Calculated properties

ruthenium (Fm-3m, cubic); r2SCAN; electronic density of states near the Fermi level (within about 0.2 eV): 1.050 states/eV per atom; mean magnitude of the group velocity on the Fermi surface: 7.052 10⁵ m/s
HfSeO4 (P2/m, monoclinic), under an applied pressure of 7.5 GPa; PBEsol; a-axis lattice constant: 4.721 angstrom; b-axis lattice constant: 3.158 angstrom; cell parameter along the c axis: 4.696 angstrom; ρ_calc: 7.625 g cm⁻³; avg. NN distance rNN: 2.014 angstrom; average distance from the Hf site to its 6 nearest neighbors: 2.061 angstrom